First-principles data

According to r2SCAN, Cr2AlB2 [Cmmm] has a V/N of 9.3 A^3/atom.

According to PBEsol, GdRbO₂ [R-3m] has a magnetic moment of 1.75 μB per atom.

At the r2SCAN level, Ge₂C [I-4m2] (on the lattice of Si2C) shows a mean NN distance of 1.998 Å and a d_avg (Ge site to first-shell neighbours) of 2.047 Å.

At the PBEsol level, ScAlO3 [P21/m] (+3% biaxial strain in the (100) plane, other dimensions held) (remark: doubtful: two programs disagree under PBEsol) shows an elastic strain energy of 22.66 meV per atom.

According to vdW-DF-cx, In₄GaSb₅ [Imm2] (remark: doubtful: it includes the strain energy of another functional's geometry) has an E_form of -0.04 eV per atom.

At the r2SCAN level, In4Ga3P3As4 [R3m] (+3% uniaxial strain along [0001], other dimensions held) (remark: without LO-TO splitting) shows an ω_max(Γ) of 341 cm-1.

At the MACE-MPA-0 (machine-learned potential) level, SrCuNiZn2 [Cmcm] shows a bulk modulus K of 57 GPa.

At the PBEsol level, AgNi₂VS₄ [P-42m] (+2.4% uniaxial strain along [110]) shows a V/N of 19.8 A^3/atom.

According to PBEsol, InCu₂Sb [R-3m] (remark: without LO-TO splitting) has an ω_max(Γ) of 162 cm-1.

According to rVV10, Ca₂Pd₄SiGeAs₂ [Amm2] has a density of states N(E) averaged over approximately E_F ± 0.4 eV of 0.475 states/eV per atom.

At the r2SCAN level, HfTa₂O₇ [Pa-3] (remark: without LO-TO splitting) shows an ω_max(Γ) of 1017 cm-1.

At the HSE06 level, LaAu₂Zn₂ [I4/mmm] (+1.5% uniaxial strain along [001], other dimensions held) (remark: without LO-TO splitting) shows an ω_max(Γ) of 152 cm-1.

According to MACE-MPA-0 (machine-learned potential), SrPdO₃ [C2/m] has an E_form of -1.55 eV per atom.

According to rVV10, AsSeCl [P21/m] has a maximum phonon frequency at Γ (simulation cell) of 251.2 cm-1.

At the evGW0@r²SCAN level, zinc pyroarsenate [C2/m] (on the lattice of Mn2As2O7) shows a theoretical band gap E_g of 4.78 eV.

At the AM05 level, Zr₄GaSiC₂ [P-6m2] shows an E_form of -0.81 eV per atom.

According to PBEsol, Cu₂InGaTe₄ [I-42m] (+1% biaxial strain in the (001) plane) has a V/N of 28.4 A^3/atom.

At the B3PW91 level, K2Tl3InBr6 [C2] shows a theoretical min. direct gap of 3.752 eV.

According to PBEsol, Ta₃Mn [Cmmm] (on the lattice of W3Mn) has a density of states N(E) averaged over approximately E_F ± 0.2 eV of 0.848 states/eV per atom and a Fermi velocity averaged over the Fermi surface of 4.403 10⁵ m/s.

At the PET-MAD-S 1.6 (machine-learned potential) level, K2NiF4-type rubidium tetrafluorozincate shows a V/N of 16.6 A^3/atom.

According to HSE06, ScSb₃STe₅ [R3m] has a theoretical min. direct gap of 0.714 eV and a hole effective mass m_h* harmonically averaged over directions of 0.396 m₀.

According to r2SCAN, MoIrSi [Imma] (on the lattice of MoIrAl) has a theoretical band gap E_g of 0.00 eV.

At the r2SCAN level, Li₂InGaSe₄ [I-4] (+2% uniaxial strain along [001]) shows a V/N of 24.9 A^3/atom.

At the PET-OMat-S (machine-learned potential) level, Cu₂CdPbS₂Se₂ [Fmm2] shows a G_VRH of 18.69 GPa, an E_Hill of 50.28 GPa, a VRH Poisson's ratio of 0.345, an isotropic aggregate V_P of 3.717 km/s, an aggregate shear-wave velocity V_S of 1.809 km/s and a Debye temperature (elastic) of 208.9 K.

At the r2SCAN level, Zr₂Co₃Al [R-3m] shows a mass per unit volume of 7.545 g/cm3, a mean NN distance of 2.554 Å, an a-axis lattice constant of 5.043 Å, a unit cell dimension c of 11.58 Å and an average distance from the Zr site to its 16 nearest neighbors of 2.928 Å.

At the MS-PBEl level, W₅Au [Cmmm] shows a density of states N(E) averaged over approximately E_F ± 0.2 eV of 0.535 states/eV per atom.

At the HSE06 level, Hf₃C₂N [I4/mmm] shows a lowest q = 0 optical phonon frequency ν_opt (minus sign if imaginary) of 138.4 cm-1.

At the PET-OMat-S (machine-learned potential) level, AgZn₂GaS₄ [I-42m] shows a bulk modulus K of 65 GPa.

According to HSE06, titanium(II) sulfide [P6₃/mmc] (-0.8% biaxial strain in the (10-10) plane) has a Fermi velocity averaged over the Fermi surface of 3.439 10⁵ m/s, an elastic strain energy of 1.148 meV per atom and an average in-plane normal stress (+ tensile, − compressive) of -1.845 GPa.

At the PBEsol level, Sn₃AsO₄F₃ [R3] shows an elastic constant C33 of 47.95 GPa, an elastic constant C44 of 14.23 GPa, a VRH Poisson's ratio of 0.151, an isotropic aggregate V_P of 2.429 km/s, an aggregate shear-wave velocity V_S of 1.558 km/s and a Debye temperature (elastic) of 194.2 K.

According to r2SCAN, MgScCo₂Ni₂ [Imm2] has an E_form of -0.26 eV per atom.

At the MACE-MPA-0 (machine-learned potential) level, InSbTe₂ [P4/mmm] shows an elastic constant C44 of 7.60 GPa, a VRH Poisson's ratio of 0.321, an isotropic aggregate V_P of 2.896 km/s, an aggregate shear-wave velocity V_S of 1.486 km/s and a Debye temperature (elastic) of 156.2 K.